DFT results

r²SCAN gives tetragonal La8CuGe5 (#82) a ⟨V_Bader⟩(La) of 25.3 Å³, a ⟨V_Bader⟩(Cu) of 30.9 Å³ and a ⟨V_Bader⟩(Ge) of 35.1 Å³. r²SCAN gives Ca2Pt4Si3Sb (P-4m2) a mean net atomic charge of Ca from Bader analysis of 1.45 e, a mean net atomic charge of Pt from Bader analysis of -1.44 e, a mean net atomic charge of Si from Bader analysis of 0.80 e and a mean net atomic charge of Sb from Bader analysis of 0.46 e. r²SCAN gives monoclinic K6Au2HgO (#12) a product of resistivity and electron mean free path along the least favourable axis of 79.5 ×10⁻¹⁶ Ω m². r²SCAN predicts that monoclinic NiFe2Se4 (#8) has a calculated energy gap of 0.00 eV. r²SCAN predicts that Mg6AuGa (I4/mmm) has a color coordinate L* of 93, an a* value of 1, a b* (CIELAB color) of 1 and a CIELAB chroma C* of 1. r2SCAN+rVV10 predicts that triclinic C8H20Cu4N2O18P4 (#2) has a valence-band separation E_v1 − E_v2 within the VBM spin channel of 0.29 eV. r²SCAN predicts that orthorhombic TaNi3Pd2 (#65) has a g(E_F) of 0.52 per eV per atom. r²SCAN predicts that SrPd4O8 (R-3m) has a d_NN(Pd–O) of 2.02 Å and a d_NN(Sr–O) of 2.54 Å. r2SCAN+rVV10 gives monoclinic KSr2PuBr8 (#10) an n-type DOS effective mass of 12 m0, a CB effective density of states at 300 K of 1.1e+21 cm⁻³, an energy offset of the next same-spin conduction band of 0.03 eV, an absolute energy difference between the majority- and minority-spin conduction band edges of 1.68 eV, a valence-band density-of-states effective mass of 19 m0 and an effective density of states for holes at T = 300 K of 2e+21 cm⁻³. r2SCAN+rVV10 predicts that trigonal CsRbB2Cl8 (#147) has a d_NN(B–Cl) of 1.85 Å, a d_NN(Rb–Cl) of 3.29 Å and a d_NN(Cs–Cl) of 3.63 Å. r²SCAN gives ScAg2Au8 (C2/m) a product of resistivity and electron mean free path along the least favourable axis of 19.0 ×10⁻¹⁶ Ω m². r2SCAN+U gives tetragonal MgMnFeO4 (#91) an atomic volume of 10.8 Å^3/atom. r2SCAN + SOC gives RbAu(IO3)4 (C2) a hole-band spin splitting of 25 meV, a conduction-band spin splitting of 18 meV and a spin-splitting coefficient α for conduction electrons of 0.10 eV Å. r2SCAN+U+rVV10 gives tetragonal Rb2VI2Cl4 (#139) an E above hull of 104 meV per atom, a mass density of 3.66 g/cm^3 and a formation energy with SOC of -1.497 eV per atom. r2SCAN shifted to the HSE06 gap + SOC predicts that monoclinic BiSnF7 (#14) has a refractive index along c* at a wavelength of 589 nm of 1.63, a refractive index n_b at 589 nm of 1.63 and a refractive index at 589 nm for light polarized along a of 1.65. r2SCAN+rVV10 gives SrGeS3 (C2/m) a strontium electric field gradient (V_zz) of 4.10 ×10²¹ V/m², an EFG asymmetry parameter η at the Sr site of 0.13, an absolute value of the nuclear quadrupole coupling constant of strontium of 30.2 MHz, a highest zero-field quadrupole resonance frequency of the Sr nuclei of 5.03 MHz, a germanium electric field gradient (V_zz) of 7.86 ×10²¹ V/m² and an EFG asymmetry parameter η at the Ge site of 0.99.